DFT results

formula & space group & theory & result & experiment \\
\hline
cubic GaLiGe & F-43m, no. 216 & r²SCAN & ρ 4.705 g/cm3; mean nearest-neighbour distance 2.577 angstrom; a 5.951 angstrom; avg. NN distance at the Ga site (4 neighbors) 2.577 angstrom & GaLiGe (hexagonal, P63mc): density = 4.84 g/cm³ (from lattice constants) \\
ScGa2Cu3O6 & C2/m & r²SCAN & ρ 5.630 g/cm3; mean nearest-neighbour distance 1.894 angstrom; a 5.293 angstrom; lattice constant b 9.165 angstrom; length of lattice vector c 5.994 angstrom; conventional unit-cell parameter β 107.1 deg & - \\
Ir4Mg3In5 & P-43m & r²SCAN & ρ 9.453 g/cm3; mean nearest-neighbour distance 2.721 angstrom; a 6.289 angstrom; avg. NN distance at the Ir site (8 neighbors) 2.723 angstrom & - \\
rhombohedral InRb$_{2}$CsI$_{6}$ & R3, no. 146 & r²SCAN & ρ 3.731 g/cm3; mean nearest-neighbour distance 3.174 angstrom; a 8.987 angstrom; length of lattice vector c 22.53 angstrom; avg. NN distance at the In site (6 neighbors) 2.951 angstrom & - \\
rhombohedral Al$_{4}$N$_{3}$As & R-3m, no. 166 & r²SCAN & ρ 4.328 g/cm3; mean nearest-neighbour distance 2.135 angstrom; a 2.872 angstrom; length of lattice vector c 36.23 angstrom; avg. NN distance at the N site (6 neighbors) 2.033 angstrom & - \\
orthorhombic silver oxide (Ag$_{2}$O) & Imma, no. 74 & r²SCAN & ρ 7.792 g/cm3; mean nearest-neighbour distance 2.141 angstrom; a 7.281 angstrom; lattice constant b 8.480 angstrom; length of lattice vector c 3.200 angstrom; avg. NN distance at the O site (7 neighbors) 2.470 angstrom & Ag2O (Pn-3m): density = 7.14 g/cm³ (298 K) \\
Nb2Mo2VCr3C4 & I4mm & r²SCAN & ρ 7.710 g/cm3; mean nearest-neighbour distance 2.016 angstrom; a 4.376 angstrom; length of lattice vector c 14.23 angstrom; mean Cr NN distance 1.930 angstrom; mean V NN distance 1.964 angstrom & - \\
monoclinic Ga$_{3}$N$_{2}$Sb & Cm, no. 8 & r²SCAN & ρ 6.107 g/cm3; mean nearest-neighbour distance 2.042 angstrom; a 17.38 angstrom; lattice constant b 3.188 angstrom; length of lattice vector c 7.092 angstrom; conventional unit-cell parameter β 96.56 deg & - \\
Ga3AlSb4 & P-43m & r²SCAN & ρ 5.168 g/cm3; mean nearest-neighbour distance 2.661 angstrom; a 6.148 angstrom; avg. NN distance at the Sb site (4 neighbors) 2.662 angstrom & - \\
cubic AlIr$_{2}$Ti & Fm-3m, no. 225 & GGA-PBEsol & ρ 13.52 g/cm3; mean nearest-neighbour distance 2.636 angstrom; a 6.088 angstrom; avg. NN distance at the Ir site (8 neighbors) 2.636 angstrom & - \\
orthorhombic Al$_{4}$CuPdLa$_{2}$ & Amm2, no. 38 & r²SCAN & ρ 5.481 g/cm3; mean nearest-neighbour distance 2.657 angstrom; a 7.037 angstrom; lattice constant b 4.183 angstrom; length of lattice vector c 11.44 angstrom; avg. NN distance at the La site (17 neighbors) 3.506 angstrom & - \\
Zn3InAl & P63mc & r²SCAN & ρ 6.523 g/cm3; mean nearest-neighbour distance 2.741 angstrom; a 2.971 angstrom; avg. NN distance at the In site (12 neighbors) 3.001 angstrom & - \\